Calculated properties

Compound & Space group & System & Theory & Remark & Result \\
\hline
SiO$_{2}$(101) (α-cristobalite, single SiOH: 4.9 nm⁻²) & - & N atom (in C4H12NO3Si; bonded to 2 C and Si; accepting an H bond from O) of the adsorbed product of the step O-SiH2(NEt2)* + O3 → O-SiH(NEt2)(OOOH)* (earlier: SiH2(NEt2)2 binds at O-H and loses NEt2 as HNEt2), θ = 0.61 nm⁻² & r²SCAN on r²SCAN+rVV10 geometries & the product may have lower forms & ground-state Bader charge of N -1.54 e; final-state partial charge on N from Bader analysis, including the charge of the core hole -1.33 e; adsorbate Bader electron gain in the core-hole state (overstates charge transfer) 0.13 \\
Sn_5 on one layer of hexagonal BN (h-BN) & - & lowest-energy structure found, unreacted with the surface & DFT-PBEsol & the same calculation in r2SCAN+rVV10 missed its lab check & −E$_{form}$ per atom of the adsorbed cluster, relative to isolated adatoms (positive = stable) 2.25 eV; energy to remove one atom from the cluster as an isolated adatom 2.93 eV; energy cost of dividing into two surface-bound clusters with 3 and 2 atoms 4.41 eV \\
rock-salt magnesia & - & $\mathrm{Ti_{Mg}}$-$\mathrm{Al_{Mg}}$, charge +1, spin 1, about C2v symmetry, nucleus: O with 1 Al at 1.96 Å, 4 Mg at 2.08 to 2.30 Å and 1 Ti at 2.16 Å, 2.16 Å from the atom with the most spin, mean of 2 alike & DFT-HSE06 & - & ¹⁷O hyperfine coupling (A$_{xx}$ + A$_{yy}$ + A$_{zz}$)/3 1.45 MHz; anisotropic ¹⁷O hyperfine coupling constant b (A∥ = a + 2b) 1.05 MHz; quadrupolar coupling constant χ of oxygen-17 -1.34 MHz; asymmetry parameter of the electric-field-gradient (EFG) tensor 0.02; Voronoi atomic spin population ρ 0.039 electrons; integrated p spin density inside the atomic PAW sphere 0.006 electrons \\
cobalt aluminide & Pm$\bar{3}$m & $\mathrm{Ar_{i}}$ defect, Ar partial pressure 1 bar, compound phases not considered & PBEsol on rescaled r²SCAN geometries & not checked against measurements; run without spin, though r2SCAN would give the crystal moments; the small cell strains the interstitial, raising its energy & common logarithm of the equilibrium Ar-to-host atom ratio in solid solution at 100 °C -179.0; common logarithm of the equilibrium Ar-to-host atom ratio in solid solution at 400 °C -102.1; common logarithm of the equilibrium Ar-to-host atom ratio in solid solution at 800 °C -66.5 \\
a 6-atom Zn cluster on bare tetragonal W2N(001), of the β-Mo2N type & - & lowest flat-lying form & DFT-PBEsol & the surface is metastable, as it has a lower form & d$_{min}$(Zn-Zn) in the cluster 2.88 Å; shortest interatomic distance to N in the surface 2.11 Å; Bader charge transfer from the cluster to the support (positive when the cluster loses electrons) -0.18 e; net spin magnetization of the cluster by Hirshfeld partitioning 0.0 Bohr magnetons; adhesion energy from a single-point free-cluster reference at the supported geometry (positive if bound) 11.10 eV \\
cubic diamond (carbon) & - & $\mathrm{Mg_{C}}$-$\mathrm{B_{C}}$, charge +1, spin 1, about C3v symmetry, nucleus: C with 4 C at 1.50 to 1.56 Å, 1.5 Å from the atom with the most spin, mean of 6 alike & r²SCAN on HSE06 geometries & in a test radical the isotropic part was over 25% off the all-electron value & A$_{iso}$(¹³C) -5.06 MHz; dipolar part of the ¹³C hyperfine interaction, (A∥ − A$_{iso}$)/2 1.57 MHz \\
reaction HI* → H* + I* on Ru(0001) precovered with 1.3 dmpd per nm² & - & 1.59 nm² cell, dmpd: 2,4-dimethylpentadienyl & optB88-vdW//rev-vdW-DF2 & the same calculation in rev-vdW-DF2 missed its lab check on clean surfaces' barriers; any barrier to entering the layer is left out; the saddle is mainly another motion than the bond's breaking & saddle-point energy with respect to the gaseous reactant -0.60 eV \\
Al(N(CH3)2)3 adsorbed on Al-terminated θ-CuAl2(001) precovered with 3.3 (Cp) per nm² & - & surface cell area 1.83 nm² & r²SCAN+rVV10//rev-vdW-DF2 & the same calculation in rev-vdW-DF2 missed its lab check on clean surfaces; it binds differently on the clean surface & adsorption energy difference from the bare surface (positive if weaker) 1.93 eV \\
Al$_{7}$BN$_{8}$ & Cm & $\mathrm{Ni_{i}}$ defect, ordered phase of the alloy & r²SCAN with HSE06 band edges & a lower state may be missing & zero-phonon line energy E$_{ZPL}$ for capture of an electron by the defect with charge +1 2.88 eV; relaxation energy E$_{rel}$ (electron capture, initial charge +1) 0.89 eV; mean phonon energy of the q → q − 1 electron-capture transition with q = +1 81 meV; Huang–Rhys factor S (lower bound, electron capture, q = +1) 11.1; classical activation energy for non-radiative electron capture by a centre of charge +1 1.10 eV; emission linewidth at 300 K for electron capture by the +1 charge state 0.66 eV \\
bare Ta(110) & - & reaction SiHMe3 → SiMe3* + H* (dissociative adsorption), 1.23 nm² cell & r²SCAN+rVV10 & not checked against measurements & E(product) − E(separated reactants) -2.35 eV; energy of the product at the best site found, relative to the separated reactants -2.54 eV \\
(100)-oriented Si slab with a 2×1 reconstruction and every dimer atom singly terminated by F & - & one impact of a neutral 50 eV Ar atom, incident 55° off normal, on a line 1.84 Å from F 1.5 Å above the top and 1.23 Å from F 1.5 Å above the top, slab at 0 K, depth measured down from the highest host atom, negative above it & r²SCAN molecular dynamics & one trajectory, not a mean & projectile depth position (t = 26.2 fs) -1.84 Å; projectile depth position (t = 30.5 fs) -1.50 Å; projectile depth position (t = 42.4 fs) -0.56 Å; projectile depth position (t = 53.2 fs) 0.11 Å; projectile depth position (t = 107.4 fs) 0.58 Å; projectile depth position (t = 257 fs) -1.22 Å \\
amorphous mixed oxide of indium, gallium and zinc in the atomic proportions 1:3:6 & - & O atom (of those within 4 Å) whose 1s level changes most at an O vacancy holding one H (charge -1; with two electrons trapped on metals) & HSE06 on r²SCAN geometries & such values missed their lab check; a learned potential made the glass; some sites may ionize in a larger cell; some sites aren't minima in HSE06; some sites include a lasting rearrangement of the glass; most sites are probably less stable than at charge +1 & unsigned ¹⁷O QCC (C_Q), avg. of the 3 O(1 Ga, 3 Zn) sites 1.83 MHz; ¹⁷O NQCC magnitude abs(C_Q), averaged over the 3 sites where it is bonded to 1 In, 1 Ga and 2 Zn 2.69 MHz; mean ¹⁷O abs(C_Q), 5 sites bonded to 4 Zn 2.74 MHz \\
La/V co-substituted ZrO$_{2}$ (monoclinic, P21/c) with cation fractions of 9.38% and 9.38%, respectively & - & fully relaxed Zr$_{26}$La$_{3}$V$_{3}$O$_{64}$ supercell, one special quasi-random structure & DFT-PBEsol & not checked against measurements & mean high-frequency relative permittivity 5.58 \\
wurtzite AlN & P63mc & Ni on Al's site, charge +1, spin 1, about C3v symmetry, nucleus: Al with 4 N at 1.88 to 1.90 Å, 3.14 Å from the atom with the most spin, mean of 6 alike & r²SCAN on HSE06 geometries & may be spin-contaminated; the sign means little, as η is near 1 & e²qQ/h of ²⁷Al 2.30 MHz \\
exit-channel complex of the gas-phase protolysis RhF$_{6}$ + CH$_{3}$C(O)OH ⟶ Rh(CH$_{3}$C(O)O)F$_{5}$ + HF & - & spin quartet & ωB97X-D3(BJ) & - & ΔS(298 K, 1 bar) relative to separated reactants -127.5 J/(mol K); sum of Hirshfeld charges on the atoms of the first reactant -0.44 e; N$_{α}$ − N$_{β}$ on the first reactant fragment 2.02 \\
yttrium(III) oxide & Ia$\bar{3}$ & bixbyite structure, uniaxial tension along [100], other stresses relaxed & DFT-PBEsol & - & true stress at 1% tensile strain 1.47 GPa; true stress at 2.5% tensile strain 3.81 GPa; true stress at 5% tensile strain 8.02 GPa; true stress at 7.5% tensile strain 12.5 GPa; true stress at 10% tensile strain 17.3 GPa; true stress at 12.5% tensile strain 22.2 GPa \\